Compound  Space group  System  Functional  Surface energy [J/m²]
Ag2CdSnSeS3  Pc, No. 7  (010) facet  DFT (r2SCAN)  0.26